We ran rev-vdW-DF2 on the atomic N adsorbate on the Al-terminated RuAl (100) facet (N at 1.4 at./nm², strongest binding site) and found that its N local vibrational mode (LVM) frequency, lowest of three, host frozen is 352 cm^-1, its second lowest of the three N normal-mode frequencies in a rigid host is 353 cm^-1 and its highest of the three vibrational frequencies of N (host atoms fixed) is 418 cm^-1.